Simulation summary

With DFT-r2SCAN, we obtain for a (001) slab of LaPdAs2 (space group Cmcm) (top layer LaPdAs2, then LaPdAs2) a vacuum work function of 3.88 eV. When InSb (zinc blende, F-43m) is measured, the work function is 4.77 eV. Calculations on a (010) slab of InSb-IV (space group Cmcm) (top layer In2Sb2, then InSb) with r²SCAN+rVV10 yield a vacuum work function of 4.41 eV. Calculations on the (001) surface of PrRe4Si2 (space group Cmmm) (ending in Re2Si2 over PrRe2) with DFT-r2SCAN yield a vacuum work function of 4.98 eV. Calculations on a (010) slab of CaSn (space group Cmcm) (top layer Ca, then Sn) with DFT-r2SCAN yield a vacuum work function of 2.42 eV.